Calculated properties

* potassium copper chloride (KCuCl2) [No. 166], (10-10) facet, 9.8 Å film: HSE valence band maximum below the vacuum level 5.35 eV
* Fr2HCl [R-3m], (10-10) surface, 8.2 Å film: GGA-PBEsol valence band maximum below the vacuum level 2.85 eV